Calculated properties

Er-doped monoclinic Hf0.5Zr0.5O2 (P21/c) with Er on 6.25% of cation sites and charge-compensating vacancies on 1.56% of O sites, clamped to the polar phase's (111) plane at 0% biaxial strain, in its own lowest orientation, one quasi-random Hf15Zr15Er2O63 cell by r2SCAN+rVV10 (remark: the monoclinic phase is strongly distorted) => effective coordination number of O 3.2, mean bond length of O 2.133 Å
amorphous oxide with a metal composition of In:Ga:Zn = 4:2:3, O atom (bonded to 2 In, 1 Ga and 1 Zn; 2.78 Å from the defect) at interstitial H (charge -1; as a hydroxyl; nearest metals Zn at 2.5 Å, In at 2.7 Å, In at 2.7 Å, In at 2.9 Å and Ga at 3.1 Å) by LAK on r2SCAN geometries (remark: such values missed their lab check; a learned potential made the glass; it may ionize in a larger cell; metals trap two of the electrons, and in HSE06 such forms are almost never as stable as charge +1) => quadrupole coupling C_Q of ¹⁷O -2.96 MHz
Al2Ti (space group Cmmm), exchange of a host Al atom with a neighboring Al vacancy, 2.71 Å jump with fractional vector 0.5, -0.15, 0, from the 4j Al site to an equivalent one, with the a axis shorter than b by RPBE (remark: not checked against measurements) => energy barrier 0.59 eV
CHOH adsorbed on Si-terminated MnP-type RhSi(011) (axes b < a < c) by RPBE//rev-vdW-DF2 (remark: the same calculation in rev-vdW-DF2 missed its lab check) => formation energy (against CH4(g), H2O(g) and H2(g)) 2.15 eV
CH3CCHCCH3* dissociation to CH3CCHCCH2* + H* on the Al3Sc(111) surface exposing both Al and Sc by r2SCAN+rVV10//rev-vdW-DF2 (remark: not checked against measurements) => reaction energy (each species adsorbed separately) 0.46 eV
electron-induced dipolar dissociation of gaseous W(CF3)F5 into F⁻ and rearranged W(CF3)F4⁺ by ωB97M-V//ωB97X-D3(BJ) (remark: not checked against measurements) => thermochemical threshold energy at 0 K 10.05 eV
gas-phase reaction FeCl3 → FeCl2 + Cl by ωB97M(2)//PBE0-D3(BJ) => bond dissociation enthalpy at 298 K 226.5 kJ/mol
gas-phase reaction SiBr3CH3 → SiBr2CH2 + HBr by transition-state theory on CCSD(T)//PBE0-D3(BJ) with Lindemann falloff (remark: the same calculation in ωB97M-V missed its lab check on main-group rates) => log10 of the rate constant in s⁻¹ (300 °C, in 100 Pa of N2) -16.0
β-gallium(III) oxide (space group C2/m), O self-interstitial paired with a Si substitutional on Ga (O_i–Si_Ga), charge +1, on the Ga site with 4 O at 1.84 to 1.87 Å and the O site with 3 Ga at 1.84 to 1.94 Å, atom: O with 1 O at 1.44 Å and 2 Ga at 1.93 Å, bonded to the defect's own O by DFT (r2SCAN) => Bader charge of O (ground state) -0.71 e, change in the Bader charge of O (from the perfect crystal) 0.59 e
reaction MoO2Cl2* + SiCl3* → MoO2Cl* + SiCl4* on Mo/Si-terminated tetragonal MoSi2(110) by r2SCAN+rVV10//rev-vdW-DF2 (remark: the same calculation in rev-vdW-DF2 missed its lab check) => activation barrier from the separately adsorbed reactants 0.86 eV
clean W(110) surface, surface W atom (bonded to H and 10 W, and to N of the adsorbate; 0.1 Å above the adsorbate-free surface's top heavy atom) beside the adsorbed product of the step aniline → NHPh* + H* (aniline dissociates at a bond to H), coverage 0.88 per nm² by RPBE ΔSCF on r2SCAN+rVV10 geometries (remark: its lab check passed, but had no case like this; the product may have lower forms) => core-level W 4f7/2 binding energy (from the Fermi level, calibrated to one measured line) 31.40 eV, core-level W 4f7/2 binding-energy shift (relative to the substrate's own line) 0.01 eV
F⁻ production by DEA to gas-phase RhF(CO)2 with Rh(CO)2 as the neutral fragment by PBE0-D3(BJ)//ωB97X-D3(BJ) (remark: not checked against measurements) => thermochemical threshold energy at 0 K 1.08 eV